Calculations on YScTeSe (space group R3m) with HSE yield a calculated electronic band gap of 0.0 eV.

Calculations on Sr3NpO6 (space group R-3) with HSE yield a calculated electronic band gap of 4.4 eV.